DFT results

[RPBE//rev-vdW-DF2] the reaction HCl* → Cl* + H* on Mo(110) precovered with 5.3 Cl per nm², 1.12 nm² cell (remark: an adsorbed state may be short-lived; the saddle is mainly another motion than the bond's breaking; the reactant is unbound in this method, so this means little): E_a from the adsorbed reactant = 0.21 eV
[ωB97M-V//r2SCAN+rVV10] methylated amorphous SiO2 (a model of SiOCH), with 2.8 Si-CH3 and 1.4 OH per nm², carrying the product of O-H* + Ru(dmbd)(CO)3 → O-Ru(CO)3(dmbd·H)*, reaction Ru(CO)3(dmbd·H)* + H2 → Ru(CO)2(dmbd·H)(H2)* + CO, 1.45 nm² cell (remark: not checked against measurements; one patch of a glass that a learned potential made; the slab may have a lower form): adsorbed-product state energy with respect to the isolated reactants = 0.59 eV, ΔE_r for non-interacting reactants going to non-interacting products = 0.77 eV, E_des of the gaseous product = 0.18 eV
[rev-vdW-DF2] *Ir(CH2CHCH2)2 → *Ir(CH2CHCH2)(CH2CHCH) + *H over Ir(211): stretched C-H bond length in the TS geometry (bond breaking) = 1.52 Å, magnitude of the TS imaginary frequency with the slab atoms held fixed = 793 1/cm, net adsorbate charge at the transition state from Bader analysis = -0.14 e, ZPVE correction to the forward barrier height = -0.12 eV
[CCSD(T)//ωB97X-D3(BJ)] the gas-phase dissociative ionization e⁻ + GaMe2F → GaMeF + CH3⁺ + 2 e⁻ (remark: not checked against measurements): thermodynamic threshold energy at 0 K = 13.06 eV
[ωB97M-V//ωB97X-D3(BJ)] an intermediate of the gas-phase ligand exchange TiCl4 + BH3 → TiHCl3 + BH2Cl, singlet, with both the old and the new bonds (remark: not checked against measurements): 298 K enthalpy referenced to the isolated reactants = -55.3 kJ/mol
[rev-vdW-DF2] Ta(HBr)(NH)Br2 adsorbed on N-terminated ε-TaN(10-11) (remark: some starts fell apart, so it may be short-lived): d_Ta–N of the adsorbed species = 2.04 Å, d_N–H of the adsorbed species = 1.03 Å
[harmonic free energies on r2SCAN+rVV10//rev-vdW-DF2] O-covered Co(0001) surface (atomic O adlayer), 0.85 nm² surface supercell (remark: not checked against measurements; rough, and ignores reactions; a lower bound, as no denser layer was counted): equilibrium coverage at 200 °C and 10 Pa O2 = 18.8 per nm², equilibrium coverage at 300 °C and 10 Pa O2 = 18.8 per nm², equilibrium coverage at 400 °C and 10 Pa O2 = 18.8 per nm²
[binary-encounter-Bethe (BEB) theory on Hartree-Fock orbitals with an ωB97M-V threshold] gaseous TeHEt, name: ethylhydridotellurium (remark: not checked against measurements): Maxwellian electron-impact ionization rate coefficient at T_e = 2 eV = 7.5e-16 m³/s, Maxwellian electron-impact ionization rate coefficient at T_e = 3 eV = 4.4e-15 m³/s, Maxwellian electron-impact ionization rate coefficient at T_e = 5 eV = 2.2e-14 m³/s, Maxwellian electron-impact ionization rate coefficient at T_e = 10 eV = 9.5e-14 m³/s
[HSE] oxygen vacancy near the a-Al2O3/a-SiO2 interface, a-Al2O3 side of interface 1, d = 1.2 Å (remark: one site in one model; a metastable level; this method missed its lab check): E(+1/0) − E_V, with E_V of amorphous Al2O3 = 3.41 eV
[HISS] diamond-cubic Ge, nickel at a substitutional site (NiGe), total magnetic moment 2 μB for q = 0 and 1 μB for q = -1 (remark: the spin is unsure; from an extrapolated curve; such values missed their lab check): lattice relaxation energy in charge state 0, starting from the relaxed structure of charge state -1 = 0.11 eV, Huang–Rhys factor for lattice relaxation after the charge-state change -1 → 0, evaluated in charge state 0 = 9.6
[scalar-relativistic r2SCAN] isolated N⁰–N⁰ atom pair, putative electronic ground state: ε_HOMO(R = 0.6 Å) = -9.61 eV, ε_HOMO(R = 0.7 Å) = -10.74 eV, ε_HOMO(R = 0.8 Å) = -11.09 eV, ε_HOMO(R = 0.9 Å) = -10.97 eV, ε_HOMO(R = 1 Å) = -10.84 eV
[PBEsol on rescaled r2SCAN geometries] Ni2Al3 in P-3m1, O trapped at a vacancy of Al, the lowest of the inequivalent Al sites, O next to 3 Al, one Ni atom moved from its own site to a site of Al (remark: not checked against measurements; includes the vacancy's move to another kind of site): vacancy trapping energy of interstitial oxygen neglecting zero-point energy (positive when trapping is favorable) = 0.83 eV, O–vacancy binding energy (relative to interstitial O, positive for attraction, with r2SCAN ZPE correction) = 0.83 eV
[HSE] zircon-type ZrSiO4, nitrogen at the oxygen position (NO), charge 0, spin 1/2, about Cs symmetry, nucleus: Si with 3 O at 1.62 Å and 1 N at 1.71 Å, 1.71 Å from the atom with the most spin: Voronoi atomic spin population ρ = 0.014 electrons, site-projected net spin of s character (PAW sphere) = -0.004 electrons, spin-up minus spin-down p occupation in the atom's PAW sphere = -0.005 electrons, d contribution to the site's PAW-sphere spin magnetisation = 0.009 electrons
[ωB97M-V//ωB97X-D3(BJ)] gaseous Ga(NH2)3, name: triamidogallium: vertical ionization energy = 9.26 eV
[HSE06 on r2SCAN geometries] a-In–Ga–Zn–O with cation ratio In:Ga:Zn = 5:1:3, O atom (bonded to 2 In and 2 Zn; 3.10 Å from the defect) (the higher in coupling of 2 such) at an O vacancy (charge 0; the missing O was bonded to 3 In and 1 Zn; nearest metals Zn at 1.6 Å, In at 2.0 Å, In at 2.2 Å, In at 2.4 Å and In at 3.6 Å) (remark: such values missed their lab check; a learned potential made the glass; it may ionize in a larger cell; the sign means little, as η is near 1): ¹⁷O quadrupolar coupling constant C_Q = 2.35 MHz
[r²SCAN] a-In–Ga–Zn–O with cation ratio In:Ga:Zn = 1:1:4, O atom (bonded to 1 Ga and 3 Zn; 3.77 Å from the defect) at interstitial H (charge -1; as H on metal; nearest metals Zn at 1.7 Å, Zn at 1.8 Å, Zn at 2.2 Å, Zn at 2.7 Å and Zn at 2.9 Å) (remark: not checked against measurements; a learned potential made the glass; usually not the lowest form at this charge; without the cell's charged background, about 0.2 eV higher per unit of positive charge; with the core hole its sign may differ): O 1s binding energy shift in the initial-state approximation, relative to the O mean in the pristine film = 0.15 eV, defect-induced initial-state shift in the O 1s binding energy of the same atom = -0.14 eV
[a collision-limit estimate on ωB97M(2)//PBE0-D3(BJ)] the gas-phase reaction TaF2(OH)3 → TaF(OH)3 + F (remark: not checked against measurements): log10(k∞,max/s⁻¹) at 200 °C = -46.7, log10(k∞,max/s⁻¹) at 300 °C = -35.3, log10(k∞,max/s⁻¹) at 400 °C = -27.3
[a collision-limit estimate on ωB97M(2)//PBE0-D3(BJ)] gas-phase reaction Ir(thd)(C2H4)2 → Ir(C2H4)2 + thd, thd: 2,2,6,6-tetramethyl-3,5-heptanedionato (remark: not checked against measurements): log10(k∞,max/s⁻¹) at 200 °C = -22.7, log10(k∞,max/s⁻¹) at 300 °C = -14.9, log10(k∞,max/s⁻¹) at 400 °C = -9.4
[HSE06 ΔSCF on r2SCAN+rVV10 geometries] gaseous trimethoxy(methyl)silane (SiMe(OMe)3), C atom (bonded to 3 H and Si), free molecule: C 1s CEBE (vs. vacuum, calibrated to one measured line) = 290.08 eV, C 1s chemical shift referenced to the carbon atom bonded to 4 H in the free CH4 molecule = -0.76 eV
[HSE06-D3(BJ)//r2SCAN+rVV10] surface-fluorinated α-Al2O3(0001), 15.3 F nm⁻², ligand transfer F* + BBr3 → Br* + BFBr2, which hands Br to a top Al atom (originally bonded to 3 O and 3 F), surface unit cell of 1.37 nm² (remark: not checked against measurements; a surface atom is also pulled from its site): reaction energy to the adsorbed products, referenced to the separated reactants, excluding desorption = 1.56 eV
[r2SCAN+rVV10//rev-vdW-DF2] ScCp2Cl* + Al(CH3)2Cl* → ScCp2* + Al(CH3)2Cl2* on the Al/Sc-terminated Al3Sc(111) surface (remark: the same calculation in rev-vdW-DF2 missed its lab check; the path may rise further; only an estimate, as no saddle converged; further bonds break past the saddle): activation barrier from reactants adsorbed at infinite separation = 0.43 eV
[ωB97M-V//PBE0-D3(BJ)] gas-phase reaction SiH3(NHiPr) → SiH3 + NHiPr (remark: not checked against measurements): reaction enthalpy for bond cleavage at 298 K = 407.3 kJ/mol, Gibbs free energy of reaction at 298 K and 1 bar = 357 kJ/mol, Gibbs free energy of reaction at 500 K and 1 bar = 321 kJ/mol, Gibbs free energy of reaction at 700 K and 1 bar = 286 kJ/mol
[binary-encounter-Bethe (BEB) theory on Hartree-Fock orbitals with an ωB97M-V threshold] gaseous SbMe2(NHMe), name: dimethyl(methylamido)antimony (remark: not checked against measurements): Maxwellian electron-impact ionization rate coefficient at T_e = 2 eV = 7e-16 m³/s, Maxwellian electron-impact ionization rate coefficient at T_e = 3 eV = 4.5e-15 m³/s, Maxwellian electron-impact ionization rate coefficient at T_e = 5 eV = 2.5e-14 m³/s, Maxwellian electron-impact ionization rate coefficient at T_e = 10 eV = 1.2e-13 m³/s
[ωB97M-V/SMD//B3LYP-D4 with no outer waters] neutral complex [Fe(C2O4)(OH)(H2O)3] in water, octahedral, sextet, ligand bound by 2 carboxyl O; ligand, in any protonation state: oxalate: IAO-derived charge on the iron atom = 1.90 e, intrinsic atomic orbital charge on the oxalate ligand = -1.62 e, average net charge per water ligand from IAO population analysis = 0.11 e, sum of IAO atomic charges over the OH ligand = -0.60 e, most positive H atomic charge (IAO) = 0.441 e, spin population on Fe = 4.30